At the rev-vdW-DF2 level, Hhfac adsorbed on Al-terminated θ-CuAl2(001) (Hhfac: hexafluoroacetylacetone (enol)) shows a d(O_ads–Al_surf), shortest of 1.83 Å, a d(C_ads–Al_surf), shortest of 2.05 Å, a longest oxygen-carbon bond length in the adsorbate of 1.52 Å, a maximum C–C bond distance in the adsorbate of 1.54 Å and a longest carbon-fluorine bond length in the adsorbate of 1.38 Å. According to rev-vdW-DF2, CO₂ on the mixed aluminum/nickel-terminated NiAl (110) surface has a d(O_ads–Al_surf), shortest of 1.90 Å, a d(C_ads–Ni_surf), shortest of 1.90 Å, a d(C_ads–Al_surf), shortest of 2.42 Å and an O–C bond distance in the adsorbate of 1.30 Å.